## tetragonal Ti5SbP2 in I4/mcm, No. 140
r²SCAN results
Ti 3d partial density of states at the Fermi level per eV per Ti atom: 0.65
Sb 5s partial density of states at the Fermi level per eV per Sb atom: 0.006
Sb 5p partial density of states at the Fermi level per eV per Sb atom: 0.036
P 3p partial density of states at the Fermi level per eV per P atom: 0.059

## triclinic ZnAu3Ag in P-1, No. 2
r²SCAN results
Ag 4d partial density of states at the Fermi level per eV per Ag atom: 0.045
Au 5d partial density of states at the Fermi level per eV per Au atom: 0.070
Zn 3d partial density of states at the Fermi level per eV per Zn atom: 0.006

## monoclinic Rh6NiFe3 in P21/m, No. 11
r²SCAN results
Fe 3d partial density of states at the Fermi level per eV per Fe atom: 0.43
Ni 3d partial density of states at the Fermi level per eV per Ni atom: 0.99
Rh 4d partial density of states at the Fermi level per eV per Rh atom: 0.80

## rhombohedral Fe3VNb2 in R-3m, No. 166
r²SCAN results
Nb 4d partial density of states at the Fermi level per eV per Nb atom: 0.67
V 3d partial density of states at the Fermi level per eV per V atom: 0.60
Fe 3d partial density of states at the Fermi level per eV per Fe atom: 0.44